YNiSi2 (space group Cmcm), (131) surface by r2SCAN meta-GGA (remark: on (131), with the saddle 0.58 eV below the gas) → activation barrier E_a for dissociative adsorption of H2S(g) calculated with the r2SCAN functional 0.00 eV
Ba3Ni2O6 (space group I4/mmm) by r2SCAN meta-GGA → E_f -2.05 eV atom⁻¹
AuBe5-type ZrNi5 (space group F-43m) by r2SCAN meta-GGA → net magnetization 0.26 Bohr magnetons per atom
Ti5Ir (space group Cmmm), (100) surface by r2SCAN meta-GGA → surface energy σ 2.14 J/m2
Cu2Ni5V (space group I4/mmm), (114)-oriented surface, no spin by RPBE → electron work function 4.79 eV
Ru2Ge3 (space group Pbcn) by r2SCAN meta-GGA → crystallographic density D_x 9.19 g/cc, energy relative to competing phases -85 meV/atom, cohesive energy (E_coh) 5.17 eV atom⁻¹; vs measured: density 9.23 g/cm³ (orthorhombic Ru2Ge3 type, X-ray density)
Hf4NiGe4 (space group Pnma) by DFT (PBEsol) → crystallographic density D_x 11.53 g/cc, energy relative to competing phases 72 meV/atom, DOS at the Fermi level 0.35 per eV per atom
Cu2YO4 (space group C2/c), (11-1)-oriented surface by r2SCAN meta-GGA (remark: may be polar) → surface energy σ 1.58 J/m2
Ag2HgGeSe4 (space group I-42m) by r²SCAN+rVV10 → crystallographic density D_x 6.40 g/cc, energy relative to competing phases 23 meV/atom, cohesive energy (E_coh) 2.96 eV atom⁻¹
BiCo2Ho5 (space group I4/mcm) by r²SCAN+rVV10 → bulk modulus 60 GPa
ThY3Sb4 (space group Cmmm) by r²SCAN+rVV10 → calculated bandgap energy 0.00 eV
silver tin diselenide (space group R-3m), (10-11)-oriented surface by RPBE → electron work function 4.43 eV
niobium iridium tetratelluride (space group P2/m) by r²SCAN+rVV10 → calculated band gap of the free-standing monolayer 0.00 eV
scandium(III) chloride (space group P-31m), (10-10)-oriented surface by r2SCAN meta-GGA → ionization potential 8.67 eV
Bi3TaO7 (space group C2221), (110) surface by r2SCAN meta-GGA → surface energy σ 0.54 J/m2
Ca2SiSe4 (space group Pnma), (100) surface by r2SCAN meta-GGA → ionization potential 5.75 eV
PbZn7Mg8Si16As32 (space group I-4), no spin by r²SCANh → calculated bandgap energy 0.87 eV
ordered Rb0.75K0.25NbP2O8 (space group P-1) by HSE06 hybrid DFT → average volume per atom 16.2 Å3/atom
V3MoO6 (space group R3), double counting: fixed, kelvin: 600 by r²SCAN+DMFT at 600 K with a fixed double counting → magnetic-ion character at the poorer band edge in DMFT, set to 0 if gapless or if a wide band determines the gap 0.00 %
Y2SiTe (space group I4_1/amd), (100)-oriented surface by r2SCAN meta-GGA → non-dissociative CH4 adsorption energy with the r2SCAN functional -0.18 eV
L12 Rh3Sc, (111)-oriented surface by r²SCAN+rVV10 → electron work function 4.36 eV
MoAg2Br6 (space group R-3) by HSE06 hybrid DFT → calculated minimum direct band gap 0.40 eV
Cu2SiTeSe2 (space group Imm2) by r2SCAN meta-GGA → crystallographic density D_x 5.42 g/cc, energy relative to competing phases 21 meV/atom
diruthenium phosphide (space group Pnma) by r2SCAN meta-GGA → crystallographic density D_x 9.83 g/cc, cohesive energy (E_coh) 5.77 eV atom⁻¹, DOS at the Fermi level 0.477 per eV per atom; vs measured: density 9.855 g/cm³ (x-ray)
TiV3O9 (space group C2/m) by r²SCAN+U → average volume per atom 11.9 Å3/atom
NiGe (space group P4/nmm) by DFT (PBEsol) → crystallographic density D_x 8.53 g/cc, energy relative to competing phases 98 meV/atom, DOS at the Fermi level 0.31 per eV per atom
La5Sb4Br (space group Immm) by r²SCAN+rVV10 → bulk modulus 54 GPa
Bi8Ge5O24C (space group I-4) by r²SCANh → E_f -1.51 eV atom⁻¹
ordered Mg0.25Hg0.5Cd0.25Se (space group I-42m) by HSE06 hybrid DFT → calculated minimum direct band gap 1.13 eV
MnNiF6 (space group R-3) by r²SCAN+U → E_f -2.46 eV atom⁻¹
Ti2CrF9 (space group P-3m1) by r2SCAN meta-GGA (remark: the magnetic order is undecided) → net magnetization 0.08 Bohr magnetons per atom
Mn6HfGe6 (space group P6/mmm), double counting: fixed, kelvin: 600 by r²SCAN+DMFT at 600 K with a fixed double counting → magnetic-ion character at the poorer band edge in DMFT, set to 0 if gapless or if a wide band determines the gap 0.00 %